Calculated properties

HSE06 predicts that YNbSe₄ [I4₁/a] has a calculated energy gap of 1.14 eV. LDA predicts that Cd₄HgSSe₄ [R3m] (-0.8% biaxial strain in the (0001) plane) has an E_strain of 0.979 meV/atom and an avg. in-plane stress (+ = tension) of -0.742 GPa. r²SCAN gives CrCo₅ [P-62m] (remark: doubtful; without LO-TO splitting) a highest-frequency Γ mode without LO–TO splitting of 288 cm-1. HSE06 gives Ca3AsBr3 [Pm-3m] a calculated energy gap of 2.55 eV. PET-MAD-S 1.6+D3(BJ) (machine-learned potential) gives Au₂Ga₂Se₃Te [C2] a formation energy from the elements of -0.35 eV per atom. PBEsol gives InGa₅BAs₇ [R3m] an elastic modulus C44 of 37.35 GPa, a ν (Hill average) of 0.259, a theoretical Vickers hardness (H_v, empirical model) of 6.124 GPa, a polycrystalline longitudinal sound velocity of 4.826 km s⁻¹, a polycrystalline transverse sound velocity of 2.751 km s⁻¹ and a θ_D from the mean sound velocity of 324.4 K. HSE06+D3(BJ) gives Te₂Se [R3m] (+1.2% biaxial strain in the (0001) plane) a calculated energy gap of 0.63 eV. PBEsol gives Ag2ScBO4 [I-4] (on the lattice of Ag2AlBO4) a calculated E_g^dir of 1.278 eV. r²SCAN predicts that CsYHgF₆ [P312] (+2% uniaxial strain along [0001]) has a lowest optical phonon frequency at Γ (imaginary shown as negative) of 50.56 cm-1, an orientationally averaged electronic relative permittivity ε_r,∞ of 2.071, an orientationally averaged refractive index in the long-wavelength limit of 1.439 and a birefringence Δn (n_e − n_o) of -0.069. PET-OMat-S (machine-learned potential) gives WFe₄ [I4/mmm] a formation energy from the elements of 0.03 eV per atom. HSE06 predicts that Ti4MoIr3 [P4/mmm] has a calculated energy gap of 0.00 eV. r²SCAN predicts that CaAg2GeS4 [I222] has a cell parameter a of 6.846 angstrom, a b-axis lattice constant of 7.150 angstrom, a unit-cell edge length c of 7.152 angstrom, a crystal density of 4.332 g/cm3 and an average nearest-neighbor distance of 2.377 angstrom. LDA predicts that α-ThSi2-type lanthanum digermanide (+1% uniaxial strain along [001]) (remark: doubtful) has a density of states within about 0.2 eV of the Fermi energy of 0.391 states/eV per atom. TM predicts that Zr₂CuB₂ [Cmmm] (on the lattice of Ti2CuB2) has a density of states within about 0.2 eV of the Fermi energy of 0.423 states/eV per atom. r²SCAN gives Ru₂Ni₄AlGe₅ [I4/mmm] a formation energy from the elements of -0.15 eV per atom. HSEsol gives Ti4CN2 [I-4m2] a calculated energy gap of 0.00 eV.